1. beta-silicon nitride, substitutional Nb on the Si site, direction-averaged, defect charge +1, carrier-phonon scattering not included: r2SCAN + T-matrix and Boltzmann transport (remark: this method missed its lab check on dopants that give free carriers; the defect's scattering is probably a little low; may not be converged in the phonon mesh; rough, as it's largely extrapolated to long waves; this method makes the pure crystal's conductivity far too high) κ_L at 300 K with 1 × 10²¹ defects/cm³ 27.2 W m-1 K-1
2. α-cristobalite SiO2(101) surface with a single-silanol density of 4.9 nm⁻², reaction O-Hf(NEtMe)3* + H2Se → O-Hf(NEtMe)2(SeH)* + HNEtMe (co-reactant's ligand exchange; following O-H* + Hf(NEtMe)4 → O-Hf(NEtMe)3* + HNEtMe; the grafted Hf is bonded to one O and one OH of the surface), 1.63 nm² supercell: RPBE//r2SCAN+rVV10 (remark: not checked against measurements; other bonds change too) reaction energy from separated reactants to separated products -1.63 eV, E(adsorbed products) − E(separated reactants), before desorption 0.40 eV
3. molybdenum (Mo) [Im-3m], Ru solute atom at the (110) surface, substitutional Ru on a step-edge Mo site of unreconstructed vicinal (5 4 -1), 11.5 Å wide terraces, one Ru every 8.1 Å along the [1-11] step direction: PBEsol (remark: converged only to about 0.04 eV) ΔΦ relative to the clean surface 0.03 eV
4. monoclinic gallium(III) oxide, substitutional Ag on the Ga site, Ga site, CN = 6 (O), d_avg = 2.00 Å, M = 0 μB (q = +2), 1 μB (q = +1): HISS + one-dimensional multiphonon theory with HSE06 coupling (remark: a lower electronic state was found; the host also self-traps holes; the repulsion is overstated; depends on where the coupling is taken; such values missed their lab check badly, and real capture can be far faster) direct non-radiative multiphonon capture cross-section for holes at 300 K, defect initially in charge state +1 1.2e-20 cm²
5. the reaction CHCH2CCCHCHC* → CHCHCCCHCHC* + H* on Ir(211): RPBE//rev-vdW-DF2 (remark: not checked against measurements) energy change of the surface reaction, each species adsorbed on its own -0.33 eV
6. HfO2 [Pca21], vacancy of Hf, charge -1, spin 1/2, about C1 symmetry, nucleus: Hf with 7 O at 2.06 to 2.39 Å, 3.23 Å from the atom with the most spin: r2SCAN on HSE06 geometries (remark: the state is in doubt; the electron may be partly the host's own) net spin within the atom's Voronoi cell -0.003 electrons
7. F-adsorbed TiN(100) (θ = 11.2 F/nm², initially adsorbate-free surface), removal of one surface atom as TiF(g), 0.71 nm² supercell: RPBE//r2SCAN+rVV10 (remark: not checked against measurements; an upper bound; the slab may be too thin) lowest-energy removal cost among the sites examined, any ligands taken off the surface 6.26 eV
8. gas-phase dissociation GeEtCl → GeCl + C2H5: PBE0-D3(BJ)//ωB97X-D3(BJ) (remark: not checked against measurements) bond cleavage energy at 0 K 2.47 eV